DFT results

r²SCAN run on Nb6FePt [Pm-3] finished: shear modulus = 93.2 GPa, tensile modulus = 241 GPa, Poisson's ratio (μ) = 0.30, calculated density = 9.87 g/cm³, bulk modulus = 196 GPa, Ranganathan–Ostoja-Starzewski anisotropy index = 0.56
r²SCAN+U run on FeGeMoO6 [P42nm] finished: shear modulus = 120 GPa, tensile modulus = 309 GPa, Poisson's ratio (μ) = 0.29, calculated density = 5.74 g/cm³, bulk modulus = 239 GPa, Ranganathan–Ostoja-Starzewski anisotropy index = 0.92
r²SCAN run on CaY2Pt3 [P4/mmm] finished: shear modulus = 38.9 GPa, tensile modulus = 103 GPa, Poisson's ratio (μ) = 0.32, calculated density = 10.5 g/cm³, bulk modulus = 95.0 GPa, Ranganathan–Ostoja-Starzewski anisotropy index = 0.02
r²SCAN run on LaNiPt3B [P6/mmm] finished: shear modulus = 77.3 GPa, tensile modulus = 203 GPa, Poisson's ratio (μ) = 0.32, calculated density = 13.9 g/cm³, bulk modulus = 184 GPa, Ranganathan–Ostoja-Starzewski anisotropy index = 0.19
r²SCAN run on Ba5Ru2O9(O2) [C2/c] finished: shear modulus = 42.1 GPa, tensile modulus = 110 GPa, Poisson's ratio (μ) = 0.30, calculated density = 6.34 g/cm³, bulk modulus = 88.7 GPa, Ranganathan–Ostoja-Starzewski anisotropy index = 0.36
r²SCAN run on W3Mo [R-3m] finished: shear modulus = 153 GPa, tensile modulus = 393 GPa, Poisson's ratio (μ) = 0.29, calculated density = 17 g/cm³, bulk modulus = 309 GPa, Ranganathan–Ostoja-Starzewski anisotropy index = 0.06
r²SCAN+U run on YMn2AlO2(BO3)2 [Pc] finished: shear modulus = 56.4 GPa, tensile modulus = 149 GPa, Poisson's ratio (μ) = 0.32, calculated density = 4.12 g/cm³, bulk modulus = 136 GPa, Ranganathan–Ostoja-Starzewski anisotropy index = 0.61
r²SCAN+rVV10 run on Ba4RuCuZn2 [P-6m2] finished: shear modulus = 5.7 GPa, tensile modulus = 15.6 GPa, Poisson's ratio (μ) = 0.37, calculated density = 4.87 g/cm³, bulk modulus = 17.6 GPa, Ranganathan–Ostoja-Starzewski anisotropy index = 3.8
r²SCAN run on PdAu4Zn3 [I4/mmm] finished: shear modulus = 32.3 GPa, tensile modulus = 90.3 GPa, Poisson's ratio (μ) = 0.40, calculated density = 14.4 g/cm³, bulk modulus = 145 GPa, Ranganathan–Ostoja-Starzewski anisotropy index = 1.2
r²SCAN run on CuSi3P4 [Fmm2] finished: shear modulus = 47.8 GPa, tensile modulus = 124 GPa, Poisson's ratio (μ) = 0.29, calculated density = 3.15 g/cm³, bulk modulus = 99.3 GPa, Ranganathan–Ostoja-Starzewski anisotropy index = 0.94
r²SCAN+U run on NbVO4 [C2/c] finished: shear modulus = 43.0 GPa, tensile modulus = 120 GPa, Poisson's ratio (μ) = 0.39, calculated density = 5.65 g/cm³, bulk modulus = 161 GPa, Ranganathan–Ostoja-Starzewski anisotropy index = 20
r²SCAN run on Sr2LaIrO6 [R-3] finished: shear modulus = 40.0 GPa, tensile modulus = 109 GPa, Poisson's ratio (μ) = 0.36, calculated density = 6.75 g/cm³, bulk modulus = 128 GPa, Ranganathan–Ostoja-Starzewski anisotropy index = 1.9
r²SCAN run on Sc3Cu4Si4 [Immm] finished: shear modulus = 89.2 GPa, tensile modulus = 217 GPa, Poisson's ratio (μ) = 0.22, calculated density = 5.08 g/cm³, bulk modulus = 129 GPa, Ranganathan–Ostoja-Starzewski anisotropy index = 0.07
r²SCAN run on NiRu3Ir12 [P4/mmm] finished: shear modulus = 224 GPa, tensile modulus = 555 GPa, Poisson's ratio (μ) = 0.24, calculated density = 19.9 g/cm³, bulk modulus = 355 GPa, Ranganathan–Ostoja-Starzewski anisotropy index = 0.20
r²SCAN+rVV10 run on ordered YTe0.5Se0.5 [P6_3/mmc] finished: shear modulus = 41.2 GPa, tensile modulus = 105 GPa, Poisson's ratio (μ) = 0.27, calculated density = 6.10 g/cm³, bulk modulus = 77.4 GPa, Ranganathan–Ostoja-Starzewski anisotropy index = 0.93
r²SCAN run on Y3Mg2TiS8 [R-3m] finished: shear modulus = 27.1 GPa, tensile modulus = 71.9 GPa, Poisson's ratio (μ) = 0.33, calculated density = 3.13 g/cm³, bulk modulus = 69.0 GPa, Ranganathan–Ostoja-Starzewski anisotropy index = 0.37
r²SCAN run on LaSnO [P4/nmm] finished: shear modulus = 28.5 GPa, tensile modulus = 74.8 GPa, Poisson's ratio (μ) = 0.31, calculated density = 6.46 g/cm³, bulk modulus = 66.8 GPa, Ranganathan–Ostoja-Starzewski anisotropy index = 1.0
r²SCAN+rVV10 run on potassium lead chloride (KPb2Cl5) [P2_1/c] finished: shear modulus = 13.5 GPa, tensile modulus = 35.1 GPa, Poisson's ratio (μ) = 0.30, calculated density = 4.87 g/cm³, bulk modulus = 28.7 GPa, Ranganathan–Ostoja-Starzewski anisotropy index = 0.20 [experimental value: shear modulus 14.3 GPa (monoclinic, G66 component), Young's modulus 27 GPa (single crystal, E3, along axis 3, approximate), density 4.63 g/cm³ (monoclinic)]
r²SCAN run on Sc3MgN [C2/m] finished: shear modulus = 40.6 GPa, tensile modulus = 103 GPa, Poisson's ratio (μ) = 0.27, calculated density = 3.03 g/cm³, bulk modulus = 74.0 GPa, Ranganathan–Ostoja-Starzewski anisotropy index = 2.8
r²SCAN run on Y2NiS [Cmcm] finished: shear modulus = 44.4 GPa, tensile modulus = 114 GPa, Poisson's ratio (μ) = 0.28, calculated density = 5.34 g/cm³, bulk modulus = 86.7 GPa, Ranganathan–Ostoja-Starzewski anisotropy index = 0.57
r²SCAN run on Yb2CdGe2 [P4/mbm] finished: shear modulus = 39.4 GPa, tensile modulus = 97.7 GPa, Poisson's ratio (μ) = 0.24, calculated density = 8.92 g/cm³, bulk modulus = 62.3 GPa, Ranganathan–Ostoja-Starzewski anisotropy index = 0.87
r²SCAN run on CaHf2N3 [Immm] finished: shear modulus = 72.9 GPa, tensile modulus = 190 GPa, Poisson's ratio (μ) = 0.30, calculated density = 8.65 g/cm³, bulk modulus = 154 GPa, Ranganathan–Ostoja-Starzewski anisotropy index = 3.9
r²SCAN+rVV10 run on CsYTe4 [P4/nbm] finished: shear modulus = 18.3 GPa, tensile modulus = 45.8 GPa, Poisson's ratio (μ) = 0.25, calculated density = 5.50 g/cm³, bulk modulus = 29.6 GPa, Ranganathan–Ostoja-Starzewski anisotropy index = 1.4
r²SCAN run on BeGeAsP [Cc] finished: shear modulus = 64.5 GPa, tensile modulus = 154 GPa, Poisson's ratio (μ) = 0.19, calculated density = 4.19 g/cm³, bulk modulus = 83.7 GPa, Ranganathan–Ostoja-Starzewski anisotropy index = 0.27